Task: estimate the MACE-MPA-0 (machine-learned potential) result for Pt2Ni (Cmcm).
Answer: bulk modulus B 236 GPa

Task: estimate the HSE06+D3 result for C6H2B2Cl2Se4 (P-1) (pressure: 2 GPa).
Answer: mean atomic volume 17 Å³/atom